Simulation summary

The B-Ge pair (B_Al–Ge_Al) in aluminium nitride (in the q = +1 charge state) was studied in r2SCAN (remark: such values missed their lab check), where its initial-state N 1s binding-energy shift from the perfect crystal (one atom 1.0 Å from the defect's centre) equals 1.66 eV, its initial-state N 1s binding-energy shift from the perfect crystal (one atom 2.1 Å from the defect's centre) equals 1.23 eV, its initial-state N 1s binding-energy shift from the perfect crystal (mean over 2 atoms 2.2 Å from the defect's centre) equals 0.90 eV, its initial-state N 1s binding-energy shift from the perfect crystal (one atom 3.0 Å from the defect's centre, the lower in value of 2 sorts there) equals 0.78 eV and its initial-state N 1s binding-energy shift from the perfect crystal (mean over 2 atoms 3.0 Å from the defect's centre, the higher in value of 2 sorts there) equals 1.37 eV. The Mg-Si pair (Mg_B–Si_B) in h-boron nitride (space group #194) (defect charge 0, lattice constants taken from experiment) was studied in r2SCAN (remark: such values missed their lab check), where its initial-state N 1s binding-energy shift from the perfect crystal (one atom 1.1 Å from the defect's centre) equals -1.83 eV, its initial-state N 1s binding-energy shift from the perfect crystal (one atom 2.0 Å from the defect's centre) equals -0.11 eV, its initial-state N 1s binding-energy shift from the perfect crystal (one atom 2.1 Å from the defect's centre) equals -2.33 eV, its initial-state N 1s binding-energy shift from the perfect crystal (one atom 2.7 Å from the defect's centre) equals -0.07 eV, its initial-state N 1s binding-energy shift from the perfect crystal (one atom 2.9 Å from the defect's centre) equals -2.46 eV and its initial-state N 1s binding-energy shift from the perfect crystal (one atom 3.1 Å from the defect's centre) equals 1.75 eV.